DFT results

TASK run on interstitial H near the interface of orthorhombic Hf0.5Zr0.5O2(100) on amorphous Al2O3, 0.1 Å into the amorphous Al2O3 from interface 1, bonded to 1 O at charge +1, bonded to 2 Al at charge -1 (remark: one site in one model; shallow levels aren't counted; its depth differs with its charge) finished: preferred charge state with EF at the top of the valence band of orthorhombic Hf0.5Zr0.5O2 = 1 e, lowest-energy charge state with the Fermi level at the conduction-band minimum of orthorhombic Hf0.5Zr0.5O2 = -1 e